Relaxed structures from a DFT study of these cases:
- tetrakis(ethylmethylamido)hafnium adsorbed on amorphous SiO2 with 4.1 F per nm²
- the reaction F* + Hf(NEtMe)4 → NEtMe* + HfF(NEtMe)3 (Hf(NEtMe)4 = tetrakis(ethylmethylamido)hafnium) on amorphous SiO2 with 4.1 F per nm²
- the reaction Hf(NEtMe)4 → Hf(NEtMe)3* + NEtMe* (opening one of the surface's Si-O bonds; Hf(NEtMe)4 = tetrakis(ethylmethylamido)hafnium) on amorphous SiO2 with 4.1 F per nm²

They can include metastable forms and reference structures, such as a clean host or a free molecule. Learned potentials proposed many of the starting structures, and made any amorphous part.

A slab (C12F6H38HfN4O54Si29), relaxed in r2SCAN+rVV10 with the first 34 atoms held:
144
Lattice="12.0481 0 0 -0.1842 12.0409 0 0 0 32.5" pbc="T T F"
H 6.495 8.504 6
H 1.397 2.37 6.221
H 5.891 4.253 6.189
H 11.44 11.547 6.236
O 0.269 11.59 6.618
O 0.771 2.226 6.933
O 8.161 3.645 7.092
H 10.634 4.226 7.212
Si 6.606 3.958 7.436
Si 6.571 8.685 7.449
Si 0.771 0.764 7.654
O 7.192 10.182 7.744
H 2.94 4.14 7.884
Si 9.444 3.98 8.027
O 5.941 2.668 8.148
O 7.549 7.546 8.092
O 5.076 8.57 8.086
O 2.237 0.405 8.21
O 6.488 5.182 8.481
O 9.145 0.083 8.704
O 11.695 0.874 8.784
O 9.067 5.368 8.81
O 3.884 10.753 8.875
O 9.703 2.679 8.951
Si 7.654 6.183 8.968
Si 7.948 10.878 9
Si 3.326 0.06 9.346
Si 10.2 1.178 9.301
Si 4.285 9.267 9.312
O 8.806 9.659 9.647
O 2.968 8.441 9.835
O 6.863 11.426 10.101
O 5.329 9.28 10.562
O 2.308 11.819 10.685
Si 3.014 4.297 9.329
O 3.019 5.892 9.464
O 4.471 1.163 9.659
Si 5.359 2.515 9.661
O 4.381 3.746 9.99
O 1.801 3.592 10.142
O 7.315 6.452 10.524
Si 2.851 7.023 10.573
O 6.538 2.623 10.78
O 10.345 1.095 10.903
Si 9.182 9.478 11.222
O 1.403 6.795 11.271
O 11.738 3.276 11.55
O 10.661 10.024 11.489
O 4.126 7.038 11.587
O 9.05 3.182 11.747
Si 1.307 3.316 11.663
O 9.006 7.963 11.743
Si 7.102 11.493 11.708
Si 10.461 2.366 11.912
Si 4.968 8.401 11.924
Si 7.615 2.447 11.973
Si 7.662 7.081 11.965
Si 2.001 0.294 12.133
O 7.951 0.87 12.059
O 8.149 10.351 12.1
O 1.968 1.927 12.21
O 0.312 11.827 12.342
O 6.405 7.958 12.519
O 1.709 4.583 12.622
Si 1.178 6.121 12.733
O 5.848 11.346 12.727
Si 11.41 10.616 12.791
O 3.99 9.27 12.871
O 7.971 5.933 13.054
O 11.71 6.107 13.333
O 0.235 9.366 13.322
O 2.739 11.62 13.258
O 10.723 1.831 13.403
O 7.111 2.824 13.469
O 1.917 7.197 13.715
H 3.869 5.39 13.877
O 10.36 11.255 13.866
Si 3.35 10.286 13.961
H 5.572 5.078 14.196
Si 1.13 8.49 14.349
Si 5.893 11.381 14.368
Si 10.262 0.706 14.455
F 9.273 4.221 14.496
Si 8.586 5.642 14.503
C 4.564 4.978 14.622
H 4.358 3.908 14.717
O 8.737 1.048 14.842
Si 7.376 1.921 14.804
O 6.183 0.844 14.907
Si 11.312 6.494 14.876
O 9.719 6.712 14.919
O 2.259 9.51 14.882
F 7.11 10.518 14.864
O 4.538 10.751 14.941
H 1.145 2.429 15.196
H 5.706 7.184 15.202
H 3.993 7.559 15.169
H 2.222 3.807 15.388
O 0.057 7.822 15.373
H 3.412 1.546 15.561
F 7.487 5.648 15.608
F 11.132 0.846 15.755
F 11.701 5.291 15.809
C 4.77 7.06 15.77
C 1.798 2.941 15.906
N 4.453 5.65 15.902
F 7.311 2.867 16.047
C 2.878 2 16.416
H 1.177 3.31 16.723
H 2.392 1.16 16.942
H 5.086 8.837 16.952
C 4.917 7.769 17.104
H 5.201 1.042 17.254
N 3.825 2.653 17.303
H 1.883 7.085 17.296
Hf 3.919 4.675 17.639
H 6.797 4.493 17.744
H 5.756 7.362 17.672
H 4.016 7.669 17.718
C 4.667 1.679 17.973
H 0.415 6.404 17.977
C 1.472 6.619 18.199
N 2.184 5.38 18.439
H 4.077 1.009 18.618
H 5.409 2.176 18.6
C 6.68 4.753 18.799
H 7.266 5.668 18.977
H 0.487 4.292 19.097
N 5.279 4.947 19.121
H 0.999 8.532 19.101
H 7.146 3.945 19.381
C 1.52 4.52 19.403
C 1.541 7.618 19.352
H 2.051 3.566 19.493
H 2.577 7.883 19.575
H 1.096 7.21 20.261
H 1.477 4.959 20.409
C 5.059 5.391 20.486
H 4.034 5.765 20.565
H 5.723 6.243 20.709
H 4.584 3.47 21.359
H 6.291 3.905 21.501
C 5.274 4.299 21.532
H 5.101 4.688 22.538

A slab (C12F6H38HfN4O54Si29), relaxed in r2SCAN+rVV10 with the first 34 atoms held:
144
Lattice="12.0481 0 0 -0.1842 12.0409 0 0 0 32.5" pbc="T T F"
H 6.495 8.504 6
H 1.397 2.37 6.221
H 5.891 4.253 6.189
H 11.44 11.547 6.236
O 0.269 11.59 6.618
O 0.771 2.226 6.933
O 8.161 3.645 7.092
H 10.634 4.226 7.212
Si 6.606 3.958 7.436
Si 6.571 8.685 7.449
Si 0.771 0.764 7.654
O 7.192 10.182 7.744
H 2.94 4.14 7.884
Si 9.444 3.98 8.027
O 5.941 2.668 8.148
O 7.549 7.546 8.092
O 5.076 8.57 8.086
O 2.237 0.405 8.21
O 6.488 5.182 8.481
O 9.145 0.083 8.704
O 11.695 0.874 8.784
O 9.067 5.368 8.81
O 3.884 10.753 8.875
O 9.703 2.679 8.951
Si 7.654 6.183 8.968
Si 7.948 10.878 9
Si 3.326 0.06 9.346
Si 10.2 1.178 9.301
Si 4.285 9.267 9.312
O 8.806 9.659 9.647
O 2.968 8.441 9.835
O 6.863 11.426 10.101
O 5.329 9.28 10.562
O 2.308 11.819 10.685
Si 2.973 4.284 9.344
O 2.878 5.871 9.538
O 4.464 1.174 9.661
Si 5.349 2.531 9.663
O 4.371 3.768 9.974
O 1.799 3.515 10.161
O 7.297 6.431 10.52
Si 2.833 7.041 10.621
O 6.516 2.653 10.799
O 10.336 1.073 10.898
Si 9.229 9.47 11.222
O 1.434 6.928 11.427
O 11.686 3.285 11.542
O 4.16 7.014 11.569
O 10.725 9.916 11.609
Si 1.252 3.297 11.676
O 8.999 7.951 11.705
Si 7.123 11.482 11.708
O 9.037 3.157 11.791
Si 10.444 2.335 11.921
Si 7.647 7.097 11.936
Si 4.98 8.39 11.895
Si 7.584 2.46 12.002
O 7.904 0.882 12.071
O 8.224 10.387 12.084
Si 2.017 0.236 12.162
O 1.8 1.856 12.23
O 6.419 8.008 12.491
O 1.665 4.589 12.612
O 0.504 11.466 12.59
O 5.899 11.266 12.746
Si 1.046 6.114 12.781
O 3.986 9.247 12.809
O 11.503 5.954 13.046
Si 11.386 10.427 13.005
O 7.882 6.007 13.102
O 2.996 11.762 13.167
O 10.788 1.689 13.35
O 7.087 2.845 13.504
O 11.885 9.102 13.815
Si 3.419 10.348 13.838
O 1.619 7.085 13.981
O 10.316 11.207 13.955
F 10.289 4.016 14.304
Si 5.934 11.339 14.384
Si 10.24 0.68 14.465
Si 10.944 5.449 14.502
H 3.533 3.027 14.565
O 2.189 9.668 14.584
Si 8.119 6.332 14.667
Si 1.092 8.492 14.663
O 8.718 1.071 14.797
Si 7.34 1.91 14.814
O 6.157 0.818 14.897
H 1.364 1.578 14.931
F 7.177 10.547 14.925
O 4.582 10.661 14.916
O 9.686 6.36 14.972
F 7.541 7.734 15.071
H 4.043 4.584 15.215
H 4.922 6.866 15.398
H 3.443 7.808 15.393
H 2.967 1.037 15.456
C 3.673 3.594 15.495
F 7.371 5.265 15.529
O 0.048 5.46 15.564
F 11.042 0.87 15.805
C 1.966 1.297 15.799
H 10.822 7.847 15.99
F 7.287 2.774 16.115
H 4.467 3.091 16.072
C 4.177 7.355 16.051
H 1.521 0.409 16.252
N 2.447 3.71 16.265
N 0.836 8.229 16.367
H 4.711 8.167 16.57
C 2.006 2.436 16.811
Hf 1.697 5.537 16.773
C 11.46 8.22 16.781
H 2.626 9.199 16.928
H 5.384 5.336 16.98
N 3.58 6.408 16.97
H 11.132 9.238 17.023
H 1.187 10.201 17.071
H 1.012 2.566 17.25
C 1.584 9.191 17.237
H 11.132 4.46 17.517
H 2.675 2.128 17.637
C 4.704 5.808 17.703
H 11.319 7.584 17.655
H 5.289 6.622 18.163
H 3.695 4.016 18.401
C 11.504 4.569 18.535
N 0.766 5.215 18.546
C 1.512 8.851 18.71
C 4.365 4.792 18.777
H 1.944 7.87 18.894
H 11.528 3.569 18.983
H 5.283 4.303 19.107
H 10.773 5.166 19.1
H 0.494 8.869 19.101
H 2.093 9.587 19.268
H 3.908 5.252 19.652
C 1.196 5.5 19.907
H 2.117 6.082 19.867
H 2.107 3.57 20.277
H 0.446 6.145 20.393
C 1.426 4.264 20.773
H 0.496 3.738 20.985
H 1.866 4.554 21.73

A slab (C12F6H38HfN4O54Si29), relaxed in r2SCAN+rVV10 with the first 34 atoms held:
144
Lattice="12.0481 0 0 -0.1842 12.0409 0 0 0 32.5" pbc="T T F"
H 6.495 8.504 6
H 1.397 2.37 6.221
H 5.891 4.253 6.189
H 11.44 11.547 6.236
O 0.269 11.59 6.618
O 0.771 2.226 6.933
O 8.161 3.645 7.092
H 10.634 4.226 7.212
Si 6.606 3.958 7.436
Si 6.571 8.685 7.449
Si 0.771 0.764 7.654
O 7.192 10.182 7.744
H 2.94 4.14 7.884
Si 9.444 3.98 8.027
O 5.941 2.668 8.148
O 7.549 7.546 8.092
O 5.076 8.57 8.086
O 2.237 0.405 8.21
O 6.488 5.182 8.481
O 9.145 0.083 8.704
O 11.695 0.874 8.784
O 9.067 5.368 8.81
O 3.884 10.753 8.875
O 9.703 2.679 8.951
Si 7.654 6.183 8.968
Si 7.948 10.878 9
Si 3.326 0.06 9.346
Si 10.2 1.178 9.301
Si 4.285 9.267 9.312
O 8.806 9.659 9.647
O 2.968 8.441 9.835
O 6.863 11.426 10.101
O 5.329 9.28 10.562
O 2.308 11.819 10.685
Si 3.013 4.298 9.326
O 3.017 5.893 9.464
O 4.471 1.162 9.659
Si 5.358 2.514 9.661
O 4.379 3.745 9.99
O 1.796 3.591 10.13
O 7.309 6.455 10.52
Si 2.846 7.023 10.573
O 6.535 2.619 10.783
O 10.345 1.103 10.903
Si 9.179 9.48 11.224
O 1.397 6.793 11.269
O 11.729 3.293 11.539
O 10.655 10.026 11.508
Si 1.299 3.318 11.65
O 4.123 7.036 11.588
O 9.004 7.964 11.738
Si 7.101 11.497 11.709
O 9.04 3.187 11.759
Si 10.456 2.378 11.908
Si 4.967 8.398 11.921
Si 7.608 2.444 11.98
Si 7.661 7.082 11.958
Si 1.995 0.291 12.131
O 7.958 0.87 12.059
O 8.141 10.347 12.1
O 1.948 1.922 12.19
O 0.311 11.815 12.348
O 6.401 7.95 12.522
O 1.715 4.581 12.609
Si 1.181 6.118 12.734
O 5.848 11.361 12.732
Si 11.4 10.619 12.812
O 3.995 9.267 12.872
O 7.987 5.929 13.036
O 11.716 6.093 13.347
O 2.734 11.619 13.259
O 10.729 1.85 13.399
O 0.209 9.365 13.363
O 7.087 2.811 13.473
O 1.923 7.204 13.702
O 10.355 11.279 13.881
Si 3.35 10.285 13.958
H 4.039 2.817 14.182
Si 1.13 8.48 14.36
Si 5.901 11.378 14.375
Si 10.273 0.736 14.464
Si 8.538 5.678 14.517
F 9.17 4.234 14.587
H 4.01 5.128 14.684
Si 7.371 1.93 14.82
H 2.398 2.598 14.81
O 6.209 0.826 14.944
O 8.753 1.089 14.863
Si 11.309 6.475 14.889
O 9.713 6.703 14.935
O 2.269 9.497 14.881
F 7.115 10.5 14.852
O 4.538 10.751 14.935
C 3.462 2.622 15.103
H 2.359 4.961 15.269
O 0.077 7.788 15.393
H 3.742 1.627 15.454
F 7.368 5.783 15.547
C 3.415 4.941 15.596
F 11.16 0.886 15.751
F 11.687 5.27 15.824
F 7.286 2.899 16.046
N 3.713 3.623 16.119
H 3.392 7.028 16.12
C 3.643 6.071 16.583
H 2.833 0.188 16.76
H 4.686 6.114 16.9
H 1.026 3.065 17.086
H 4.909 11.306 17.434
H 3.023 5.952 17.477
H 2.552 10.721 17.667
C 2.836 11.773 17.736
H 6.988 0.642 17.816
H 6.647 4.4 17.867
Hf 4.038 3.039 18.065
H 11.011 3.886 18.147
C 4.295 11.891 18.138
N 4.978 1.211 18.191
H 0.406 1.868 18.222
C 0.869 2.867 18.151
H 2.365 0.219 18.459
C 6.384 1.196 18.554
H 6.796 2.206 18.62
H 0.323 4.905 18.643
H 6.38 5.967 18.624
C 11.945 3.901 18.712
N 2.166 2.853 18.8
C 6.332 4.881 18.798
H 4.435 11.405 19.119
N 4.99 4.468 19.161
H 6.548 0.711 19.529
H 7.084 4.636 19.561
H 11.704 3.701 19.758
H 4.465 6.336 19.953
C 2.132 2.443 20.192
C 4.415 5.268 20.228
H 1.613 1.481 20.322
H 3.352 5.021 20.311
H 3.153 2.311 20.577
H 1.642 3.177 20.845
C 5.082 5.075 21.588
H 6.129 5.379 21.569
H 5.04 4.025 21.887
H 4.577 5.671 22.351

A slab (C12F6H38HfN4O54Si29), relaxed in r2SCAN+rVV10 with the first 34 atoms held:
144
Lattice="12.0481 0 0 -0.1842 12.0409 0 0 0 32.5" pbc="T T F"
H 6.495 8.504 6
H 1.397 2.37 6.221
H 5.891 4.253 6.189
H 11.44 11.547 6.236
O 0.269 11.59 6.618
O 0.771 2.226 6.933
O 8.161 3.645 7.092
H 10.634 4.226 7.212
Si 6.606 3.958 7.436
Si 6.571 8.685 7.449
Si 0.771 0.764 7.654
O 7.192 10.182 7.744
H 2.94 4.14 7.884
Si 9.444 3.98 8.027
O 5.941 2.668 8.148
O 7.549 7.546 8.092
O 5.076 8.57 8.086
O 2.237 0.405 8.21
O 6.488 5.182 8.481
O 9.145 0.083 8.704
O 11.695 0.874 8.784
O 9.067 5.368 8.81
O 3.884 10.753 8.875
O 9.703 2.679 8.951
Si 7.654 6.183 8.968
Si 7.948 10.878 9
Si 3.326 0.06 9.346
Si 10.2 1.178 9.301
Si 4.285 9.267 9.312
O 8.806 9.659 9.647
O 2.968 8.441 9.835
O 6.863 11.426 10.101
O 5.329 9.28 10.562
O 2.308 11.819 10.685
Si 3.011 4.302 9.325
O 3.014 5.897 9.451
O 4.465 1.167 9.662
Si 5.355 2.518 9.656
O 4.373 3.746 9.987
O 1.795 3.612 10.147
O 7.339 6.464 10.526
Si 2.868 7.02 10.57
O 6.541 2.651 10.758
O 10.364 1.093 10.904
Si 9.21 9.51 11.208
O 1.428 6.79 11.289
O 10.695 10.072 11.447
O 11.745 3.292 11.57
O 4.16 7.018 11.566
O 9.055 3.168 11.728
Si 1.314 3.329 11.669
O 9.045 7.991 11.741
Si 7.039 11.458 11.759
Si 7.611 2.441 11.946
Si 10.467 2.368 11.905
Si 4.998 8.386 11.906
Si 7.708 7.104 11.955
Si 2.05 0.312 12.138
O 7.891 0.865 12.061
O 8.194 10.387 12.066
O 1.979 1.94 12.208
O 0.39 11.8 12.427
O 6.429 7.946 12.52
O 1.739 4.581 12.644
Si 1.214 6.122 12.753
O 3.974 9.229 12.825
Si 11.426 10.607 12.779
O 5.882 11.234 12.864
O 8.045 5.956 13.04
O 2.875 11.695 13.229
O 0.183 9.298 13.284
O 10.731 1.826 13.396
O 7.131 2.878 13.438
O 11.755 6.101 13.379
O 1.957 7.206 13.728
Si 3.41 10.309 13.87
O 10.377 11.245 13.861
Si 1.148 8.513 14.315
Si 10.264 0.697 14.436
F 9.326 4.221 14.492
Si 8.637 5.639 14.488
F 7.392 10.309 14.503
Si 7.367 1.916 14.729
Si 6.1 11.236 14.668
O 6.2 0.826 14.776
O 8.741 1.048 14.832
H 4.367 7.147 14.796
O 2.239 9.605 14.765
Si 11.363 6.512 14.914
O 9.763 6.695 14.966
O 4.578 10.599 14.964
O 0.108 7.851 15.388
H 5.69 8.173 15.366
F 7.495 5.639 15.555
C 4.93 7.453 15.691
F 11.123 0.835 15.751
F 11.784 5.347 15.887
H 7.916 8.662 15.885
H 3.428 0.338 15.972
F 7.289 2.865 15.982
H 5.466 6.574 16.064
H 2.598 6.571 16.253
H 1.721 0.1 16.365
N 6.346 10.998 16.636
N 4.049 8.01 16.705
H 8.465 10.98 16.701
C 2.724 0.229 16.799
C 7.83 8.933 16.933
H 5.43 0.74 17.095
C 3.091 7.01 17.135
C 7.629 10.423 17.141
H 7.175 0.883 17.304
H 2.726 1.186 17.337
Hf 4.467 9.913 17.261
C 6.323 0.206 17.415
H 7.026 8.349 17.387
H 8.756 8.633 17.429
H 3.626 6.172 17.614
H 1.485 8.37 17.623
N 2.897 11.152 17.66
C 2.042 7.552 18.083
H 7.655 10.615 18.219
H 1.33 6.768 18.349
H 0.955 10.627 18.288
H 6.055 12.016 18.479
C 1.917 10.948 18.721
H 5.535 7.526 18.811
H 2.501 7.925 18.999
H 1.324 0.921 19.062
N 4.996 9.493 19.194
H 2.266 10.126 19.349
C 1.846 0.13 19.601
C 5.577 8.231 19.645
H 6.645 8.375 19.884
H 4.6 11.437 19.884
H 2.781 0.54 19.988
C 4.983 10.486 20.256
H 1.037 11.887 20.45
H 3.825 7.479 20.687
H 5.991 10.659 20.668
C 4.896 7.597 20.856
H 5.321 6.608 21.039
H 4.339 10.191 21.093
H 5.035 8.185 21.763

A slab (C12F6H38HfN4O54Si29), relaxed in r2SCAN+rVV10 with the first 34 atoms held:
144
Lattice="12.0481 0 0 -0.1842 12.0409 0 0 0 32.5" pbc="T T F"
H 6.495 8.504 6
H 1.397 2.37 6.221
H 5.891 4.253 6.189
H 11.44 11.547 6.236
O 0.269 11.59 6.618
O 0.771 2.226 6.933
O 8.161 3.645 7.092
H 10.634 4.226 7.212
Si 6.606 3.958 7.436
Si 6.571 8.685 7.449
Si 0.771 0.764 7.654
O 7.192 10.182 7.744
H 2.94 4.14 7.884
Si 9.444 3.98 8.027
O 5.941 2.668 8.148
O 7.549 7.546 8.092
O 5.076 8.57 8.086
O 2.237 0.405 8.21
O 6.488 5.182 8.481
O 9.145 0.083 8.704
O 11.695 0.874 8.784
O 9.067 5.368 8.81
O 3.884 10.753 8.875
O 9.703 2.679 8.951
Si 7.654 6.183 8.968
Si 7.948 10.878 9
Si 3.326 0.06 9.346
Si 10.2 1.178 9.301
Si 4.285 9.267 9.312
O 8.806 9.659 9.647
O 2.968 8.441 9.835
O 6.863 11.426 10.101
O 5.329 9.28 10.562
O 2.308 11.819 10.685
Si 3.014 4.297 9.329
O 3.021 5.892 9.464
O 4.471 1.163 9.659
Si 5.359 2.515 9.661
O 4.382 3.745 9.99
O 1.802 3.593 10.144
O 7.314 6.452 10.523
Si 2.853 7.023 10.573
O 6.538 2.622 10.78
O 10.346 1.096 10.902
Si 9.182 9.477 11.222
O 1.406 6.793 11.271
O 11.738 3.278 11.549
O 10.661 10.022 11.49
O 4.127 7.039 11.589
O 9.05 3.183 11.745
Si 1.307 3.316 11.665
O 9.005 7.962 11.743
Si 7.102 11.494 11.709
Si 10.461 2.367 11.91
Si 4.968 8.402 11.924
Si 7.617 2.446 11.971
Si 7.66 7.081 11.964
Si 2 0.294 12.132
O 7.953 0.87 12.056
O 8.149 10.35 12.1
O 1.966 1.927 12.212
O 0.311 11.826 12.339
O 6.406 7.961 12.518
O 1.709 4.582 12.626
Si 1.18 6.121 12.734
O 5.849 11.351 12.729
Si 11.411 10.614 12.79
O 3.991 9.271 12.873
O 7.964 5.93 13.052
O 11.71 6.111 13.327
O 0.24 9.366 13.32
O 2.736 11.62 13.26
O 10.721 1.83 13.401
O 7.112 2.821 13.469
O 1.918 7.194 13.719
O 10.362 11.253 13.866
H 3.821 5.373 13.998
Si 3.349 10.286 13.962
H 5.55 5.091 14.172
Si 1.131 8.489 14.35
Si 5.891 11.384 14.371
Si 10.262 0.705 14.453
F 9.282 4.223 14.484
Si 8.588 5.64 14.498
C 4.584 4.988 14.689
O 8.736 1.043 14.839
Si 7.377 1.92 14.803
H 4.402 3.919 14.829
O 6.181 0.847 14.913
Si 11.308 6.497 14.869
O 9.715 6.717 14.907
O 2.26 9.509 14.884
F 7.107 10.52 14.867
O 4.535 10.755 14.942
H 5.734 7.223 15.105
H 4.021 7.581 15.243
O 0.053 7.822 15.371
H 2.288 3.855 15.642
F 7.496 5.638 15.609
H 1.12 2.536 15.702
F 11.133 0.849 15.752
F 11.691 5.289 15.797
C 4.862 7.099 15.768
H 3.368 1.559 15.926
F 7.321 2.869 16.044
N 4.576 5.689 15.955
C 1.871 3.073 16.284
C 2.945 2.118 16.781
H 5.261 8.9 16.889
H 1.361 3.562 17.115
H 2.049 7.005 17.08
C 5.134 7.832 17.07
H 5.316 1.119 17.373
H 2.472 1.359 17.427
N 4.015 2.784 17.503
H 6.038 7.451 17.548
H 7.062 4.375 17.834
Hf 4.201 4.81 17.777
H 4.307 7.718 17.778
H 0.649 6.288 17.866
C 4.903 1.815 18.118
C 1.658 6.689 18.053
H 0.917 8.672 18.499
H 5.74 2.311 18.613
N 2.516 5.637 18.555
C 7.012 4.822 18.83
H 7.66 5.714 18.819
H 4.381 1.207 18.872
C 1.54 7.907 18.966
N 5.644 5.162 19.168
H 2.522 8.339 19.168
H 7.459 4.1 19.527
H 0.981 4.563 19.552
C 1.993 4.96 19.726
H 1.082 7.648 19.922
H 2.633 4.107 19.99
C 5.526 5.911 20.406
H 6.185 6.796 20.367
H 4.502 6.29 20.481
H 1.95 5.606 20.613
H 5.206 4.225 21.726
H 6.89 4.757 21.657
C 5.855 5.102 21.659
H 5.711 5.707 22.556

A slab (C12F6H38HfN4O54Si29), relaxed in r2SCAN+rVV10 with the first 34 atoms held:
144
Lattice="12.0481 0 0 -0.1842 12.0409 0 0 0 32.5" pbc="T T F"
H 6.495 8.504 6
H 1.397 2.37 6.221
H 5.891 4.253 6.189
H 11.44 11.547 6.236
O 0.269 11.59 6.618
O 0.771 2.226 6.933
O 8.161 3.645 7.092
H 10.634 4.226 7.212
Si 6.606 3.958 7.436
Si 6.571 8.685 7.449
Si 0.771 0.764 7.654
O 7.192 10.182 7.744
H 2.94 4.14 7.884
Si 9.444 3.98 8.027
O 5.941 2.668 8.148
O 7.549 7.546 8.092
O 5.076 8.57 8.086
O 2.237 0.405 8.21
O 6.488 5.182 8.481
O 9.145 0.083 8.704
O 11.695 0.874 8.784
O 9.067 5.368 8.81
O 3.884 10.753 8.875
O 9.703 2.679 8.951
Si 7.654 6.183 8.968
Si 7.948 10.878 9
Si 3.326 0.06 9.346
Si 10.2 1.178 9.301
Si 4.285 9.267 9.312
O 8.806 9.659 9.647
O 2.968 8.441 9.835
O 6.863 11.426 10.101
O 5.329 9.28 10.562
O 2.308 11.819 10.685
Si 3.001 4.29 9.329
O 3.005 5.886 9.474
O 4.476 1.159 9.66
Si 5.359 2.515 9.662
O 4.366 3.736 9.992
O 1.777 3.59 10.132
O 7.287 6.469 10.511
Si 2.844 7.024 10.574
O 6.542 2.64 10.775
O 10.339 1.083 10.906
Si 9.171 9.484 11.23
O 1.396 6.806 11.28
O 10.633 10.033 11.546
O 11.718 3.245 11.57
Si 1.28 3.297 11.649
O 4.118 7.038 11.592
O 8.994 7.962 11.736
Si 7.094 11.491 11.706
O 9.06 3.156 11.792
Si 7.64 7.099 11.943
Si 4.959 8.404 11.917
O 7.945 0.862 12.03
Si 10.458 2.308 11.978
Si 7.615 2.436 11.972
Si 1.981 0.293 12.124
O 8.123 10.335 12.108
O 1.967 1.924 12.195
O 0.294 11.825 12.289
O 6.391 7.967 12.526
O 1.692 4.569 12.609
Si 1.163 6.101 12.724
O 5.842 11.352 12.732
Si 11.433 10.619 12.821
O 3.984 9.274 12.863
O 7.932 5.935 13.015
O 0.315 9.355 13.248
O 11.685 6.101 13.313
O 2.703 11.614 13.265
O 10.747 1.796 13.462
O 7.077 2.773 13.467
O 1.915 7.136 13.741
H 3.635 3.445 13.921
Si 3.341 10.29 13.949
O 10.496 11.214 14.01
Si 1.147 8.47 14.309
Si 5.914 11.342 14.369
F 9.179 4.26 14.49
Si 8.51 5.684 14.477
H 3.732 1.821 14.621
Si 10.514 0.687 14.683
O 8.848 1.049 14.749
Si 7.475 1.863 14.769
H 1.426 2.798 14.816
Si 11.266 6.521 14.835
F 7.076 10.388 14.84
C 3.576 2.877 14.85
O 9.669 6.73 14.898
O 2.287 9.461 14.87
O 4.526 10.764 14.929
O 6.3 0.766 14.975
F 0.241 0.91 15.023
O 0.017 7.851 15.318
C 2.215 3.081 15.512
H 4.395 3.211 15.489
F 7.372 5.741 15.547
H 2.077 4.151 15.734
H 10.311 2.994 15.794
F 11.663 5.354 15.82
F 7.364 2.841 16.004
H 10.077 10.355 16.336
N 10.551 0.414 16.555
H 8.603 11.271 16.649
N 2.055 2.318 16.751
H 4.182 0.422 16.924
C 10.396 2.849 16.87
C 9.666 11.194 16.895
H 8.786 1.441 17.132
H 11.447 2.993 17.135
H 1.22 9.129 17.085
Hf 0.786 0.799 17.199
H 3.372 9.983 17.154
C 9.861 1.504 17.301
H 9.842 3.661 17.341
H 11.858 10.141 17.327
H 4.015 2.635 17.523
N 1.675 11.144 17.508
C 0.834 9.968 17.668
C 2.966 2.822 17.772
H 2.846 3.908 17.894
C 3.041 10.763 17.852
C 4.039 11.898 17.856
H 9.757 10.998 17.967
H 5.05 11.497 17.962
H 10.039 1.346 18.367
H 0.789 3.974 18.504
H 4.045 0.539 18.686
H 2.772 2.352 18.736
H 0.786 9.633 18.715
H 3.03 10.29 18.848
N 0.348 1.308 19.152
H 11.239 3.965 19.247
H 11.675 11.303 19.34
C 0.253 3.821 19.439
C 0.02 0.139 19.956
C 0.518 2.452 20.043
H 0.574 4.596 20.139
H 1.53 2.436 20.483
H 11.168 0.315 20.565
H 0.648 11.9 20.644
H 11.885 2.331 20.897
